crystal, case, theory, remark, core-level C 1s binding-energy shift (relative to C bonded to 3 H and Si in gaseous SiMe3(OEt)) [eV]
"dried amorphous SiO2, with strained, exposed Si and 1.4 free OH per nm²", "C atom (bonded to 3 H and Si; C-Si 1.86 Å; one of 2 alike) of intact adsorbed SiMe3(OEt), coverage 0.69 per nm²", HSE06 ΔSCF on r2SCAN+rVV10 geometries, "not checked against measurements; one small patch, and a learned potential made the glass; the surface is metastable, as it has a lower form", 0.82